bare tungsten(110), reaction HfCl4 → HfCl3* + Cl* at a full inhibitor layer of 1,2-ethanedithiol (bound by ethanedithiol → C2H4* + 2 S* + H2; 2.0 per nm²), 1.48 nm² cell, gas at 10 Pa by transition-state theory on r2SCAN+rVV10 (remark: not checked against measurements; an unconfirmed saddle; the inhibitors move aside, over an unknown barrier; with estimated vibrations) -> log10 of the prefactor of the reaction from the adsorbed state in s⁻¹ (250 °C) 13.1, log10 of the rate constant of the reaction from the adsorbed state in s⁻¹ (250 °C) 11.6
CH₃C/t-MoSi₂(112), Si-terminated surface, 1.24 nm² cell by optB88-vdW//rev-vdW-DF2 (remark: not checked against measurements) -> mean formation energy per adsorbate (0.8 per nm², against CH4(g) and H2(g)) 1.35 eV, mean formation energy per adsorbate (2.4 per nm², against CH4(g) and H2(g)) 1.30 eV, mean formation energy per adsorbate (9.7 per nm², against CH4(g) and H2(g)) 2.29 eV
gas-phase ion-pair formation e⁻ + RhCp(CO)(SMe2) → Rh(CO)(SMe2)⁺ + Cp⁻ + e⁻ by B2GP-PLYP-D3(BJ)//ωB97X-D3(BJ) (remark: not checked against measurements; a ground state's spin is unsure) -> thermochemical threshold energy at 0 K 8.68 eV
amorphous InGaZnO4 of low density (5.53 g/cm³), O atom (bonded to 2 Ga and 1 Zn; 2.00 Å from the defect) at interstitial H (charge +1; as a hydroxyl; nearest metals Zn at 2.3 Å, Zn at 2.4 Å, In at 2.5 Å, Ga at 2.7 Å and Ga at 3.4 Å) by r2SCAN (remark: not checked against measurements; a learned potential made the glass; without the cell's charged background, about 0.2 eV higher per unit of positive charge; with the core hole its sign may differ) -> initial-state O 1s binding-energy shift (relative to its element's mean in the defect-free film) 0.02 eV, initial-state O 1s binding-energy shift (relative to the same atom without the defect) 0.04 eV
a-Si₂N₂O (NH₂: 1.7 nm⁻², OH: 3.4 nm⁻², NH: 3.4 nm⁻²), reaction N-H* + BCl3 → N-BCl2* + HCl, 1.18 nm² cell by r2SCAN+rVV10 (remark: not checked against measurements; its edge-sharing tetrahedra may be unusually reactive; one patch of a glass that a learned potential made; the slab has a lower form) -> reaction energy (from the separated reactants to the separated products) -0.43 eV
gas-phase reaction H2O + Si(OH)3(Si(OH)3) → SiH(OH)3 + Si(OH)4, second reactant: a molecular model of an oxygen vacancy, which is an Si-Si bond; surface modeled: silica by PW6B95-D3(BJ)//ωB97X-D3(BJ) (remark: not checked against measurements) -> reaction enthalpy at 298 K -133.6 kJ/mol
reaction Ru(EtCp)(dmpd)* → Ru(CH3C(CH)CHC(CH2)CH3)(EtCp)* + H* on Ru(0001) precovered with 0.6 (EtCp) per nm², 1.59 nm² cell, dmpd: 2,4-dimethylpentadienyl by RPBE//rev-vdW-DF2 -> energy of the transition state less that on the clean surface, both relative to the gas 0.29 eV
gaseous La(vinyl)Cl2 by PBE0-D3(BJ) -> La-C distance (centre to ligand) 2.401 Å, La-Cl distance (centre to ligand) 2.595 Å, intrinsic atomic orbital charge on the central La 1.15 e, Bader charge on the central La 2.03 e
alpha-aluminum oxide, oxygen divacancy, charge +1, spin 1/2, about Ci symmetry, nucleus: O with 4 Al at 1.87 to 1.96 Å, 3.22 Å from the atom with the most spin, mean of 2 alike by HSE06 -> net p spin on the atom (in its PAW sphere) 0.013 electrons
otherwise clean Si(001)-2×1, with its top layer of Ge, reaction SiH2* → Si* + H2(g) (elimination from an adsorbed fragment; the group's H leaves with one of its own H atoms) bridging the two atoms of one dimer (Ge and Ge), 2.36 nm² cell by transition-state theory on HSE06-D3(BJ)//r2SCAN+rVV10 (remark: not checked against measurements; a higher saddle may lie on the way) -> log10 of the rate constant of crossing the barrier in s⁻¹ (400 °C) 0.1, log10 of the rate constant of crossing the barrier in s⁻¹ (600 °C) 3.1, log10 of the rate constant of crossing the barrier in s⁻¹ (800 °C) 5.0, log10 of the rate constant of crossing the barrier in s⁻¹ (1000 °C) 6.2
methylated amorphous SiO₂ with 2.8 Si-CH₃/nm² and 1.4 OH/nm² (model of SiOCH), reaction O-H* + Ru(chd)(CO)3 → O-Ru(CO)3(chd·H)* (Ru(chd)(CO)3 = tricarbonyl(1,3-cyclohexadiene)ruthenium), 1.45 nm² cell, gas at 10 Pa by transition-state theory on rev-vdW-DF2//r2SCAN+rVV10 (remark: this method missed its lab check on sticking probabilities; one patch of a glass that a learned potential made; the slab may have a lower form) -> Arrhenius activation energy of the reaction from the adsorbed state (250 °C) 1.21 eV, log10 of the rate constant of the reaction from the adsorbed state in s⁻¹ (250 °C) 0.1, log10 of the reverse rate constant in s⁻¹ (250 °C) 4.5, log10 of the forward rate per site in s⁻¹, ignoring the reverse reaction (250 °C) -9.4
aqueous half-reaction [SnCl4(OH)2]²⁻ + 2 H⁺ + 2 e⁻ ⇌ [SnCl4]²⁻ + 2 H2O by LC-ωPBE-D3(BJ)/SMD//B3LYP-D4 with no outer waters (remark: the same calculation in ωB97M-V/SMD missed its lab check; the method's mean absolute error on like measurements is 0.44 V) -> standard reduction potential vs SHE 0.17 V
vacuum-separated HfO₂ (111) slab containing 5 cation planes and constructed from the non-centrosymmetric orthorhombic structure (space group Pca2_1), polar axis c, with 2 H2O taken up on each face per 45 Å² cell by r2SCAN+rVV10 (remark: not checked against measurements; sensitive to the arrangement of H; the k-mesh can miss a band edge) -> electron affinity (from the bulk band edge, polarization's positive face) 1.44 eV, electron affinity (from the bulk band edge, polarization's negative face) 3.08 eV
anatase titanium dioxide, Ge atom occupying a Ti lattice site, charge +1, spin 1/2, about Cs symmetry by r2SCAN on HSE06 geometries -> net spin on all the Ge atoms -0.01 electrons, net spin on all the O atoms 1.06 electrons, net spin on all the Ti atoms -0.05 electrons
hydroxylated monoclinic ZrO₂(1̄11) with 4.5×10¹⁴ bridging OH/cm², after adsorbing 6.0×10¹⁴ HF/cm², 1.33 nm² cell by HSE06//r2SCAN+rVV10 (remark: a rebuilt layer, which a real surface needn't reach) -> shift of the vacuum level from the unmodified surface (against the potential deep in the slab) 0.31 eV
amorphous In-Ga-Zn-O (In:Ga:Zn = 4:1:1), 48 In atoms, defect-free, quenched sample 2 by r2SCAN (remark: not checked against measurements; a learned potential made the glass) -> standard deviation over atoms of the initial-state In 1s shift 0.27 eV, lowest initial-state In 1s binding-energy shift (relative to their mean) -0.66 eV, highest initial-state In 1s binding-energy shift (relative to their mean) 0.66 eV
wurtzite AlN with Li on 2.08% of the cation sites and Ti on 4.17% of the cation sites, stress-free, one quasi-random Al45Ti2LiN48 cell, single domain by r2SCAN+rVV10 (remark: not checked against measurements) -> piezoelectric constant e33 1.62 C/m², piezoelectric constant e31 -0.59 C/m², piezoelectric constant e15 -0.29 C/m², piezoelectric constant e31,f of a clamped film -1.11 C/m²
CF₃COOH(ads) on clean Rh(111), coverage 1.01 per nm², intact by vdW-DF2 -> shortest bond from adsorbate C to surface Rh 2.15 Å
[WO₂(C₂H₄NO₂)(OH)(H₂O)](aq) + C₂H₅NO₂(aq) = [WO₂(C₂H₄NO₂)(C₂H₅NO₂)(OH)](aq) + H₂O, ligand, in any protonation state: glycinate by PBE0-D3(BJ)/SMD//B3LYP-D4 with no outer waters (remark: not checked against measurements, and ωB97M-V/SMD's mean absolute error on binding constants is 8.1 log units) -> log10 of the equilibrium constant at 25 °C 2.7
bare copper(111), reaction H2 → H* + H*, 0.88 nm² cell by RPBE//r2SCAN+rVV10 (remark: r2SCAN+rVV10 missed its lab check on barriers) -> activation barrier (from the adsorbed state) 0.77 eV, transition-state energy (relative to the separated reactants) 0.79 eV
clean Pd(110) surface after uptake of 1.2 Cl atoms/nm², reaction Cl(g) → Cl(surface), 0.86 nm² cell by rev-vdW-DF2//r2SCAN+rVV10 (remark: r2SCAN+rVV10 missed its lab check; its electronic state is in doubt; r2SCAN+rVV10's magnetism here may be an artefact) -> mean reaction energy (from zero up to this coverage) -3.38 eV
bixbyite indium(III) oxide [Ia3̄], Zn atom occupying an In lattice site, charge -1, on the In site with 6 O at 2.18 Å, atom: In with 6 O at 2.14 to 2.24 Å, 3.3 Å from the defect by r2SCAN ΔSCF (remark: such values missed their lab check, which had only other elements) -> core-level In 3d binding-energy shift (relative to the same site in the perfect crystal) -0.44 eV, core-level In 3d binding-energy shift (relative to the mean over In's sites in the perfect crystal) -0.43 eV, initial-state part of the In 3d shift (relative to the same site in the perfect crystal) -0.43 eV, final-state (screening) part of the In 3d shift (relative to the same site in the perfect crystal) -0.01 eV
lithium- and indium-codoped wurtzite ZnO, with 16.7% and 16.7% of cation sites occupied, respectively, stress-free, one quasi-random Zn32Li8In8O48 cell by r2SCAN+rVV10 -> mean Born effective charge of Zn (perpendicular to c) 2.07 e, mean Born effective charge of Zn (along c) 2.10 e, mean Born effective charge of Li (perpendicular to c) 1.03 e, mean Born effective charge of Li (along c) 1.05 e, mean Born effective charge of In (perpendicular to c) 2.90 e, mean Born effective charge of In (along c) 3.20 e
amorphous phase of Al₂SiO₅, one H2O molecule, at one cell's bottleneck, in a ring of 4 Al, 2 Si and 6 O atoms, centred 1.58 Å from the nearest atom of the undisturbed glass, closest contact H to O 1.35 Å by rev-vdW-DF2 on r2SCAN+rVV10 geometries (remark: not checked against measurements; a learned potential made the glass; for the intact gas, which may also react with the glass; a lower path may be missing) -> barrier to permeation (highest point of the easiest path through the glass, relative to the free gas) 1.58 eV, barrier to diffusion (highest point of the easiest path through the glass, relative to the lowest site) 2.65 eV